Computed values

## (10-10) surface of β-phase Si3N4, originally clean, then O-substituted (2 N replaced by 3 O, 0.8 per nm²), recoil ejection of O from the surface, topmost O, bonded to 2 Si atoms of the slab, initial velocity along the outward normal, 1.32 nm² supercell, T = 0 K
r2SCAN results
mean length of its O-Si bonds to the surface (before the kick): 1.72 Å
Bader charge of the kicked O (before the kick): -1.57 e
mean Bader charge of the Si bonded to it (before the kick): 3.06 e